Calculated properties

Compound, Space group, System, Method, Remark, Result
"initially bare Si(100), with buckled dimers (p(2×2)), then modified (added F: 8.5 per nm²)", -, "recoil ejection of SiF2 from the surface, kick along the outward normal to the group SiF2 as a whole, which has 2 Si-Si bonds to the surface and whose Si lies 1.49 Å below the highest atom, 1.18 nm² cell at 0 K, one trajectory after a recoil of 5.12 eV", r2SCAN molecular dynamics, "may be off, as the trajectory didn't conserve energy well", kinetic energy of SiF2 along the surface normal at t = 543.79 fs 0.15 eV
bare Ru(0001) slab, -, "Cl atom (bonded to 3 Ru of the surface) of reacted SiMe3Cl (split into C3H9Si (on Ru) and Cl (on Ru)), areal coverage of 0.99 per square nanometer", RPBE ΔSCF on r2SCAN+rVV10 geometries, not checked against measurements; other products may be lower, "core-level Cl 2p3/2 binding-energy shift (relative to Cl bonded to Si in gaseous SiMe3Cl, after adding the adsorbate-free surface's work function) -1.41 eV"
amorphous SiN:H containing 20 at.% hydrogen (modeled as Si44N62H26), -, "reaction Si-N + H2 → Si-H + H-N of one molecule with one Si-N bond, for one 1.75 Å Si–N bond chosen for its low-energy transition state, attacked Si coordinated by 4 N, leaving N by 3 Si, Si–N–Si angles 116° and 133° to that bond", r2SCAN+rVV10, the glass is a bond-switching model, ZPE correction to the energy of the unreacted molecule next to the bond (relative to the free gas and bare glass) 0.12 eV
Cl on O's site in a stack of amorphous Al2O3 between W(110) electrodes with 6.2 more O per nm², -, "1.8 Å from the electrode's outer plane at interface 1, at a site bonded to 1 Al + 3 W, 8.8×10¹³ per cm²", HSE06 hybrid DFT, one site in one model; the defect moves or rebonds away from this site; includes a wider rearrangement of the stack; not checked against measurements, "E^f at E_F of the metal electrode, vs. Cl2 and O2 molecules 3.30 eV"
Co/Si-terminated CoSi(100) with adsorbed Si3H8, -, -, RPBE//rev-vdW-DF2, "the same calculation in rev-vdW-DF2 missed its lab check on binding energies; an adsorbate has partly split; some starts fell apart, so it may be short-lived", "adsorption Gibbs free energy ΔG_ads(T, p) at T = 200 °C and p = 10 Pa, harmonic approximation -0.64 eV; adsorption Gibbs free energy ΔG_ads(T, p) at T = 300 °C and p = 10 Pa, harmonic approximation -0.34 eV; adsorption Gibbs free energy ΔG_ads(T, p) at T = 400 °C and p = 10 Pa, harmonic approximation -0.03 eV"
rutile TiO2, P42/mnm, Ge on Ti's site, r2SCAN meta-GGA, -, Bader charge of the Ge atom in charge state 0 2.59 e
gas-phase reaction ZrCl3(NH2) → ZrCl3 + NH2, -, -, PBE0-D3(BJ), not checked against measurements, ΔH_diss(298 K) of the bond 407.2 kJ mol⁻¹; molar reaction entropy Δ_rS_m at 298 K and 1 bar 136 J/(mol K)
platinum, "Fm-3m, no. 225", "freestanding 0.45 nm (111) film, 2-monolayer film, J ∥ [1-21], 300 K", r2SCAN on rescaled PBEsol geometries, not checked against measurements, ballistic-limit G/W 11.5 G₀/nm; G_ballistic/A 1.96 ×10¹⁵ S/m²; area-normalized ballistic conductance relative to bulk 0.950; conductivity relative to bulk at the same constant relaxation time 0.938
hydroxylated m-ZrO2(-111) slab carrying 4.5 bridging OH per nm², -, "bis(2,4-dimethylpentadienyl)ruthenium adsorbed, A = 1.33 nm², P = 10 Pa", transition-state theory on r2SCAN+rVV10, not checked against measurements, "log10 of the equilibrium fractional coverage by the intact molecule at 250 °C, ignoring reactions -3.9"
SiClOC(CH3)(CHC(CH3)(O))* → SiOC(CH3)(CHC(CH3)(O))* + Cl* on Si-terminated CoSi2(111), -, -, RPBE//rev-vdW-DF2, -, transition-state energy relative to the adsorbed reactant 1.16 eV
tetragonal (P42/nmc) HfO2 with Ca on 3.12% of the cation sites and compensating vacancies on 1.56% of the O sites, -, "clamped to the polar phase's (001) plane at -3% biaxial strain, in its own lowest orientation, one quasi-random Hf31CaO63 cell", r2SCAN+rVV10, not checked against measurements, calculated electronic band gap (counting any defect levels) 4.5 eV
gas-phase dissociation ZnCl(iPr-amd)⁻ → ZnCl + iPr-amd⁻, -, "iPr-amd: N,N'-diisopropylacetamidinato", ωB97M-V//ωB97X-D3(BJ), not checked against measurements, ΔE_diss(0 K) 2.05 eV
polar orthorhombic ZrO2 (space group 29) with cation-site Y at 6.25% and compensating O vacancies on 1.56% of the O sublattice, -, "(001) film biaxially strained by +3%, one Zr30Y2O63 SQS, P reversal in 32 f.u., lowest path found, path unconstrained", DFT (PBEsol), not checked against measurements; the path passes a structure below both polar states; its saddle is one of uniform reversal, ferroelectric switching barrier 13.6 meV per formula unit
dissociation of adsorbed RuHF4 into RuF4* and H* on Al-terminated RuAl(100), -, -, RPBE//rev-vdW-DF2, this method puts whole depositions too far uphill, Δ_rE for separately adsorbed species -0.25 eV
cleavage of the Si–H bond in the Si(SiH3)2(OH)–H cluster model of silicon by F⁻ in aqueous solution, -, "3 additional explicit water molecules, 1 M etchant, associative mechanism", r2SCAN-D4/SMD//B3LYP-D4, this method missed its lab check, "Gibbs free energy of activation ΔG‡ at 25 °C for the greatest climb from the reactants or any previously reached minimum 63.1 kJ mol⁻¹; log10 k (Eyring, per bond, k in s⁻¹, 25 °C, 1 M etchant) 1.7"
gas-phase EI fragmentation pathway Ta(O)H2 + e⁻ → TaH2 + O⁺ + 2e⁻, -, -, CCSD(T)//ωB97X-D3(BJ), not checked against measurements; a large triples correction; a ground state's spin is unsure, minimum energy thermochemically required for the reaction at 0 K 22.11 eV
neutral aqueous hydrolysis of SiH2F–GeH3 (a cluster mimicking SiGe) at the Si–Ge bond, -, "+3 explicit H2O, pure H2O, associative", ωB97M-V/SMD//B3LYP-D4, this method missed its lab check; ωB97M-V's barriers for Ge and SiGe are far above those from measured etch rates, "Gibbs free energy of activation ΔG‡ at 25 °C for the greatest climb from the reactants or any previously reached minimum 70.1 kJ mol⁻¹; log10 k (Eyring, per bond, k in s⁻¹, 25 °C, pure water) 0.5"
Ne + Br system (two neutral atoms in free space), -, "lowest-lying state found, central collision (b = 0), energy in the centre-of-mass frame", scalar-relativistic PBE0, not checked against measurements, minimum approach distance at an energy of 1000 eV 0.4454 Å; minimum approach distance at an energy of 3000 eV 0.2921 Å
"Br2/NiAl(110), clean surface", -, "coverage 1.08 per nm², reacted: split into 2 × Br (on Al and Ni), 1 Br-Br bond opened", r2SCAN+rVV10, this method missed its lab check, "adsorption energy with surface reaction, referenced to the gas-phase molecule (exothermic negative) -3.89 eV"
SiI3N(CH3)2 on the Si-terminated (111) surface of C54-phase TiSi2, -, -, rev-vdW-DF2, -, "adsorption-induced change in zero-point energy 0.01 eV; net QTAIM charge on the adsorbate -0.01 e; ΔWF on adsorption, 1.36 nm² per adsorbate -0.43 eV; harmonic ν_max of the adsorbate 3026 1/cm"
gaseous W(vinyl)Cl5, -, name: pentachloro(vinyl)tungsten, ωB97X-D3(BJ), -, center-to-ligand W-C separation 2.094 Å; distance from the W centre to the nearest ligand Cl atom 2.265 Å; longest centre–ligand distance r_max(W–Cl) 2.324 Å; smallest carbon–tungsten–chlorine angle 80 deg; maximum bond angle θ(C-W-Cl) 161 deg; Cl-W-Cl bond angle (min.) 81 deg
reaction Co(CH3C(CH2)CH3)Cl* → CoCl* + CH3C(CH2)CH3* on Al/Co-terminated CoAl(110), -, -, harmonic transition-state theory on rev-vdW-DF2, this method missed its lab check on barriers; the program warned about an electronic state; the saddle has no imaginary mode on a rigid slab, "log₁₀(k_−1/s⁻¹), reverse step, per site with θ = 1 for each reacting adsorbate, T = 300 °C 3.9"
amorphous InGaZnO4 of low density (5.24 g/cm³), -, "O atom (neighbours In at 2.10 Å (which has 4 O), In at 2.12 Å (5 O), In at 2.16 Å (5 O); 2.36 Å from the defect) at interstitial H (charge 0; as H on metal; nearest metals In at 2.3 Å, Ga at 3.1 Å, In at 3.1 Å, Zn at 3.2 Å and In at 3.2 Å)", r2SCAN meta-GGA, a learned potential made the glass; this form is never the stable one in HSE06, ¹⁷O isotropic hyperfine coupling constant -25.4 MHz; ¹⁷O HFC tensor principal value of least magnitude -13.3 MHz; intermediate-magnitude principal value of the ¹⁷O hyperfine tensor -13.5 MHz; ¹⁷O hyperfine principal value (largest in magnitude) -49.5 MHz
amorphous AlF3, -, "ligand transfer F* + SiHCl(CH3)2 → Cl* + SiHF(CH3)2, which hands Cl to a top Al atom (originally bonded to 5 F), 1.39 nm² cell", HSE06-D3(BJ)//r2SCAN+rVV10, r2SCAN+rVV10 missed its lab check on barriers; a higher saddle may lie on the way; one site of one small amorphous model; the barrier may be largely the molecule's release from another site, E(TS) − E(adsorbed state) 1.42 eV; energy of the transition state relative to the isolated reactants 0.27 eV; transition-state energy relative to the adsorbed products 0.74 eV